## AuAgCl₆ [R3̄], biaxially strained by -0.5% in the (0001) plane
N12 results
remark: without LO-TO splitting
highest phonon wavenumber at q = 0 (without LO–TO splitting): 297 cm⁻¹

## HgGa4P4Se [R3m], -0.75% biaxial strain in the (0001) plane
DFT (r2SCAN) results
remark: without LO-TO splitting
highest phonon wavenumber at q = 0 (without LO–TO splitting): 380 cm⁻¹

## AuZn₅ [P6̄2m]
PET-OMAD-S (machine-learned potential) results
remark: without LO-TO splitting
highest phonon wavenumber at q = 0 (without LO–TO splitting): 218 cm⁻¹

## Zr2SSe2Te [Cm]
rVV10 results
remark: without LO-TO splitting
highest phonon wavenumber at q = 0 (without LO–TO splitting): 283 cm⁻¹

## In₄Al₂PSb₅ [P3m1]
DFT (r2SCAN) results
remark: without LO-TO splitting
highest phonon wavenumber at q = 0 (without LO–TO splitting): 408 cm⁻¹

## ordered CdS₀.₆Se₀.₄ [I4̄m2], -2% uniaxial strain parallel to [001]
DFT-PBEsol results
remark: without LO-TO splitting
highest phonon wavenumber at q = 0 (without LO–TO splitting): 275 cm⁻¹

## KCuS [Cmcm]
DFT (r2SCAN) results
remark: without LO-TO splitting
highest phonon wavenumber at q = 0 (without LO–TO splitting): 246 cm⁻¹

## VPt₂Al [Fm3̄m]
DFT (r2SCAN) results
remark: without LO-TO splitting
highest phonon wavenumber at q = 0 (without LO–TO splitting): 264 cm⁻¹

## CdHg3Te4 [Pmm2]
DFT (r2SCAN) results
remark: without LO-TO splitting
highest phonon wavenumber at q = 0 (without LO–TO splitting): 146 cm⁻¹

## InGa₂AlSb₄ [P3m1]
DFT-PBEsol results
remark: without LO-TO splitting
highest phonon wavenumber at q = 0 (without LO–TO splitting): 311 cm⁻¹

## Sc4Se3STe2 [C2]
DFT-PBEsol results
remark: without LO-TO splitting
highest phonon wavenumber at q = 0 (without LO–TO splitting): 291 cm⁻¹

## Ca₂LaTaO₆ [R3̄], P = 5 GPa
DFT-PBEsol results
remark: without LO-TO splitting
highest phonon wavenumber at q = 0 (without LO–TO splitting): 781 cm⁻¹

## ordered Ga₀.₂₅Al₀.₇₅Sb [Pm]
PET-OMAD-S (machine-learned potential) results
remark: without LO-TO splitting
highest phonon wavenumber at q = 0 (without LO–TO splitting): 313 cm⁻¹

## ZrVSb [I4/mmm]
DFT-PBEsol results
remark: without LO-TO splitting
highest phonon wavenumber at q = 0 (without LO–TO splitting): 292 cm⁻¹

## V₃Re [P4/mmm]
hybrid DFT (HSE06) results
remark: without LO-TO splitting
highest phonon wavenumber at q = 0 (without LO–TO splitting): 349 cm⁻¹

## ordered Sn₀.₀₆₂₅Ge₀.₇₅Si₀.₁₈₇₅ [P3m1], biaxially strained by -1.5% in the (0001) plane
PET-MAD-S 1.6 (machine-learned potential) results
remark: without LO-TO splitting
highest phonon wavenumber at q = 0 (without LO–TO splitting): 399 cm⁻¹